DFT results

Compound  Symmetry  Functional  Remark  Lowest optical phonon at the zone centre (negative if imaginary) [cm⁻¹]
Ni₂PdIn  No. 123  HSE12s  doubtful  110.1